Simulation summary

A copper substitutional on magnesium (Cu(Mg)) in magnesium rhodium boride (MgRh₃B) (C2) (1/6 substitution) was studied in r²SCAN, where its ΔE_sub equals 1.38 eV. A sodium substitutional on calcium (Na(Ca)) in intermetallic Ca₂Zn₃InGa₄ (C222) (1/6 substitution) was studied in r²SCAN, where its ΔE_sub equals 1.46 eV. Within LDA, As substituting for P (next to 4 N) in P4N6O (Pnnm) (1 in 16) (remark: doubtful: it includes the strain energy of another functional's geometry) is found to have a ΔE_sub of 3.33 eV. Within PET-OMat-S (machine-learned potential), a sulfur substitutional on bromine (S(Br)) in lithium bromide (LiBr) (P4₂/mnm) (1/16 substitution) is found to have a ΔE_sub of 2.62 eV. A chlorine substitutional on selenium (Cl(Se)) (site 3 of 3) in Cd₃MgSe₃Te (P3m1) (1/12 substitution) was studied in r²SCAN, where its ΔE_sub equals 0.71 eV. Mg substituting for Ag in AgBi2O3F (P21/m) (1 in 4) was studied in SCAN+rVV10 (remark: doubtful: it includes the strain energy of another functional's geometry), where its ΔE_sub equals -3.11 eV. Within GGA-PBEsol, Te substituting for As (site 1 of 2) in La5As4Sb (Immm) (1 in 12) (remark: doubtful: it relaxed to a cell whose proportions differ from the given one's by over 8%) is found to have a ΔE_sub of -0.75 eV. In substituting for Sn in hexagonal Mn3Sn (P63/mmc) (1 in 6) was studied in GGA-PBEsol, where its ΔE_sub equals 0.74 eV. Within PET-OMat-S (machine-learned potential), a zinc substitutional on gallium (Zn(Ga)) in Al₂Ga₂AsSb₃ (P-4m2) (1/8 substitution) is found to have a ΔE_sub of 0.31 eV. A titanium substitutional on copper (Ti(Cu)) in Cu₂MgSiS₄ (Pmn2₁) (1/8 substitution) was studied in GGA-PBEsol, where its ΔE_sub equals 1.09 eV. Sn substituting for Se in 1T-VSe2 (P-3m1) (1 in 18) was studied in LDA (remark: doubtful: it includes the strain energy of another functional's geometry), where its ΔE_sub equals 1.20 eV. Within GGA-PBEsol, Al substituting for In in Ba2AuInO4 (P4/mmm) (1 in 4) is found to have a ΔE_sub of -3.84 eV.